First-principles data

| formula | symmetry | functional | G_VRH [GPa] | VRH-averaged elastic modulus E [GPa] | C11 [GPa] | C12 [GPa] | C13 [GPa] | C33 [GPa] |
|---|---|---|---|---|---|---|---|---|
| AlIn2Y | P4/mmm | PET-OMAD-S (machine-learned potential) | 39.54 | 99.02 | 109.3 | 41.28 | 46.31 | 113.3 |
| LiPt4Cd3 | I4/mmm | PET-OMAD-S (machine-learned potential) | 48.03 | 129.8 | 194.3 | 109.0 | 131.4 | 178.2 |